anorpiment (arsenic(III) sulfide) by r2SCAN+rVV10 => elastic constant C24 0.1 GPa, elastic constant C25 -1.3 GPa, elastic constant C26 0.2 GPa, elastic constant C34 2.4 GPa, elastic constant C35 0.1 GPa, elastic constant C36 0.9 GPa
Ni5(PO4)2(P2O7)2 (P2_1/c) by r2SCAN+U => elastic constant C44 44.1 GPa, elastic constant C55 34.5 GPa, elastic constant C66 43.9 GPa, elastic constant C15 1.6 GPa, elastic constant C25 0.3 GPa, elastic constant C35 -10.1 GPa
SrCa2Ag6 (P6/mmm) by r2SCAN => elastic constant C11 91.9 GPa, elastic constant C12 59.3 GPa, elastic constant C13 29.0 GPa, elastic constant C33 43.5 GPa, elastic constant C44 18.5 GPa
Ba2CaB2S6 (C2/m) by r2SCAN => elastic constant C44 7.1 GPa, elastic constant C55 18.7 GPa, elastic constant C66 25.0 GPa, elastic constant C15 10.0 GPa, elastic constant C25 -2.5 GPa, elastic constant C35 -3.5 GPa
MgPd3 (I4/mmm) by r2SCAN => elastic constant C11 178 GPa, elastic constant C12 119 GPa, elastic constant C13 130 GPa, elastic constant C33 173 GPa, elastic constant C44 74.8 GPa, elastic constant C66 66.8 GPa
Cs2NaMn(CN)6 (P2_1/c) by r2SCAN => elastic constant C46 0.8 GPa
KFePdO4 (P2/m) by r2SCAN+U => elastic constant C46 5.7 GPa
Ba2SiSe5 (Cm) by r2SCAN+rVV10 => elastic constant C44 7.5 GPa, elastic constant C55 7.2 GPa, elastic constant C66 14.1 GPa, elastic constant C15 2.3 GPa, elastic constant C25 2.7 GPa, elastic constant C35 -7.9 GPa
Zr2GaAl2 (Fdd2) by r2SCAN => elastic constant C44 80.1 GPa, elastic constant C55 82.7 GPa, elastic constant C66 63.1 GPa
OsSbTe (P2_1/c) by r2SCAN => elastic constant C46 -25.0 GPa
MoRh2B4 (Immm) by r2SCAN => elastic constant C44 140 GPa, elastic constant C55 177 GPa, elastic constant C66 138 GPa
SrCaMg2In2 (P-3m1) by r2SCAN => elastic constant C11 89.4 GPa, elastic constant C12 19.2 GPa, elastic constant C13 13.0 GPa, elastic constant C33 47.0 GPa, elastic constant C44 20.3 GPa, elastic constant C14 1.0 GPa
FeWCl5 (C2/c) by r2SCAN+U+rVV10 => elastic constant C46 2.4 GPa
Ba3RhAu (P2_1/m) by r2SCAN => elastic constant C46 2.5 GPa
LaTeO4F (C2/m) by r2SCAN => elastic constant C46 2.3 GPa
Ca2Ag5Zn2 (P4/mmm) by r2SCAN => elastic constant C11 74.1 GPa, elastic constant C12 54.9 GPa, elastic constant C13 59.9 GPa, elastic constant C33 85.3 GPa, elastic constant C44 24.1 GPa, elastic constant C66 21.2 GPa
NiAu7 (Fm-3m) by r2SCAN => elastic constant C11 179 GPa, elastic constant C12 149 GPa, elastic constant C44 33.6 GPa
Hf2TiCu4Si4 (Immm) by r2SCAN => elastic constant C44 71.6 GPa, elastic constant C55 87.3 GPa, elastic constant C66 127 GPa
Ta2NbO7F (Cmmm) by r2SCAN => elastic constant C44 71.8 GPa, elastic constant C55 70.2 GPa, elastic constant C66 126 GPa
Y4PtSe2S (P2/m) by r2SCAN => elastic constant C46 16.0 GPa
Sn2TeS3 (C2/m) by r2SCAN+rVV10 => elastic constant C46 -0.7 GPa
SrCa4Se5 (C2/m) by r2SCAN+rVV10 => elastic constant C11 91.1 GPa, elastic constant C12 36.9 GPa, elastic constant C13 28.6 GPa, elastic constant C22 97.0 GPa, elastic constant C23 22.6 GPa, elastic constant C33 105 GPa
LaNiCu2 (R3m) by r2SCAN => elastic constant C11 151 GPa, elastic constant C12 72.2 GPa, elastic constant C13 55.8 GPa, elastic constant C33 132 GPa, elastic constant C44 16.5 GPa, elastic constant C14 5.2 GPa
RbGdW2O8 (C2/c) by r2SCAN => elastic constant C11 136 GPa, elastic constant C12 63.3 GPa, elastic constant C13 68.4 GPa, elastic constant C22 175 GPa, elastic constant C23 88.6 GPa, elastic constant C33 167 GPa